Q: What does B3LYP-D4/C-PCM with no outer waters give for [Fe(C4H5NO4)(H2O)3]+ in aqueous media (octahedral, sextet, ligand bound by 1 amine N and 2 carboxyl O; ligand, in any protonation state: L-aspartate)?
A: The shortest Fe–ligand bond distance among the carboxyl O donors is 1.928 angstrom, the longest Fe–O(carboxyl) bond length is 1.980 angstrom, the bond distance between the iron centre and the ligand's amine N atom is 2.135 angstrom, the distance from Fe to the nearest coordinated water oxygen is 2.091 angstrom and the maximum Fe–O distance to coordinated water is 2.104 angstrom.

Q: What does B3LYP-D4/C-PCM with no outer waters give for the uncharged aqueous species [Fe(C3H2O4)(OH)(H2O)3] (octahedral, sextet, ligand bound by 2 carboxyl O; ligand, in any protonation state: malonate)?
A: The shortest Fe–ligand bond distance among the carboxyl O donors is 1.964 angstrom, the longest Fe–O(carboxyl) bond length is 1.991 angstrom, the Fe–O(hydroxide) bond distance is 1.866 angstrom, the distance from Fe to the nearest coordinated water oxygen is 2.151 angstrom and the maximum Fe–O distance to coordinated water is 2.208 angstrom.